compound	space group	system	theory	remark	result
La4 O10 Pb1 Sn1	#10	-	r2SCAN	-	m_h* (harmonic average over directions) 1.871 m0; arithmetic mean of the Voigt and Reuss shear moduli 65.48 GPa; Hill Young's modulus E_H 171.9 GPa; enthalpy of mixing ΔH_mix from the Pbam end members La₂SnO₅ and La₂PbO₅ 2.012 meV per atom; Poisson's ratio ν_H in the Hill approximation 0.313; longitudinal sound velocity v_l (polycrystalline) 5.558 km/s
La2 Na1 S3 Se1 Tl1	#6	-	r2SCAN	-	m_h* (harmonic average over directions) 0.392 m0; enthalpy of mixing ΔH_mix from the P2/m end members NaLa₂TlSe₄ and NaLa₂TlS₄ 4.665 meV per atom
La3AgO6	P2/m	-	PBEsol	-	m_h* (harmonic average over directions) 2.163 m0; arithmetic mean of the Voigt and Reuss shear moduli 45.70 GPa; Hill Young's modulus E_H 121.8 GPa; Poisson's ratio ν_H in the Hill approximation 0.332; longitudinal sound velocity v_l (polycrystalline) 5.161 km/s
As1 B1 Ga2 P2	#119	-	PBEsol	-	m_h* (harmonic average over directions) 0.204 m0
Cl1 F1 H8 N2	#216	-	vdW-DF3-opt2	-	m_h* (harmonic average over directions) 1.729 m0; highest zone-center phonon frequency of the computed cell 3133 cm-1
Hf3ZrS2Se6	Pm	-	mTASK	-	m_h* (harmonic average over directions) 0.331 m0
Br4 Nb1 O1 Tl1	#5	2D sheet, number of layers: 1	r²SCAN+rVV10	-	m_h* (harmonic average over directions) 0.605 m0
Br2 Ca1 Hg1	#166	-	r2SCAN	-	m_h* (harmonic average over directions) 1.750 m0; arithmetic mean of the Voigt and Reuss shear moduli 5.06 GPa; Hill Young's modulus E_H 12.73 GPa; elastic stiffness constant C11 25.64 GPa; elastic stiffness constant C12 5.90 GPa
Br5 Li3 Tl2	#12	-	r²SCAN+SOC	-	m_h* (harmonic average over directions) 0.700 m0
Pb2Sn2HgS5	Cm	-	LDA	doubtful	m_h* (harmonic average over directions) 0.326 m0
Cd1 Mg1 Se2	#115	-	r²SCAN+D3(BJ)-ATM	-	m_h* (harmonic average over directions) 0.420 m0; enthalpy of mixing ΔH_mix from the F-43m end members CdSe and MgSe 1.809 meV per atom
At1 F1 Pb1	#129	-	MGGAC	-	m_h* (harmonic average over directions) 0.765 m0
Cl1 O1 Sc1	#59	2D sheet, 2L	r²SCAN+D3(BJ)	doubtful	m_h* (harmonic average over directions) 0.738 m0
Sc2O2ClBr	Pmm2	sheet, 3 layers	N12	-	m_h* (harmonic average over directions) 1.223 m0
Mn2SeSO8	Amm2	-	BLYP+U	-	m_h* (harmonic average over directions) 1.204 m0; highest spin moment of any atom 4.653 μB
As4 Ga3 In2 P1	#44	-	HLE16	-	m_h* (harmonic average over directions) 0.103 m0
K1 Nb2 O9 Rb2 Ta1	#156	-	LDA	-	m_h* (harmonic average over directions) 1.405 m0; enthalpy of mixing ΔH_mix from the P3m1 end members Rb₂KNb₃O₉ and Rb₂KTa₃O₉ 1.809 meV per atom
B1 Se1	#42	-	rVV10	-	m_h* (harmonic average over directions) 0.623 m0
Hg1 Li2 Se4 Si1	#121	-	PBEsol	-	m_h* (harmonic average over directions) 1.269 m0; arithmetic mean of the Voigt and Reuss shear moduli 14.11 GPa; Hill Young's modulus E_H 37.61 GPa; elastic stiffness constant C11 55.45 GPa; elastic stiffness constant C12 37.60 GPa
Cl6 Cu1 In1 La1 Tl1	#146	-	PBEsol	-	m_h* (harmonic average over directions) 1.764 m0; optical transition energy (median) 5.843 eV
HfTi3Ni4Ga2Bi2	C2	-	PBEsol	-	m_h* (harmonic average over directions) 0.904 m0; enthalpy of mixing ΔH_mix from the I-42d end members Hf₂Ni₂GaBi and Ti₂Ni₂GaBi 7.145 meV per atom
Te2 W1	#187	2D sheet, 3L	rVV10	doubtful	m_h* (harmonic average over directions) 0.428 m0
WSSe	P-6m2	-	r²SCAN+D3(BJ)	-	m_h* (harmonic average over directions) 0.710 m0
C1 Ge1	#10	-	PBEsol	doubtful: it relaxed to a cell whose proportions differ from the given one's by over 8%	m_h* (harmonic average over directions) 0.071 m0
Pb4 S3 Se2 Sn1	#44	-	HISS+SOC	doubtful: the gap is so narrow that the bands may be inverted	m_h* (harmonic average over directions) 0.063 m0
SbAs3Se8	Cm	-	r²SCAN+D3(BJ)	-	m_h* (harmonic average over directions) 0.268 m0; enthalpy of mixing ΔH_mix from the C2/m end members AsSe₂ and SbSe₂ 7.471 meV per atom
H1 I1 Se1 Zr1	#160	-	HLE16	-	m_h* (harmonic average over directions) 1.550 m0
Al1 Ga2 In2 N7 Sc2	#8	-	PBEsol	doubtful	m_h* (harmonic average over directions) 0.905 m0
Ge4 S1 Se4 Sn1	#160	-	r2SCAN	-	m_h* (harmonic average over directions) 0.320 m0
Hf1 O6 Pt2	#162	-	PBEsol	doubtful	m_h* (harmonic average over directions) 2.050 m0
In2Al10P4Bi3As5	P1	-	PBEsol	-	m_h* (harmonic average over directions) 0.170 m0; enthalpy of mixing ΔH_mix from the Cm end members InAl₅P₂Bi₄ and InAl₅P₂As₄ 11.85 meV per atom
Ba2 N3 P1	#2	-	r2SCAN	doubtful	m_h* (harmonic average over directions) 1.670 m0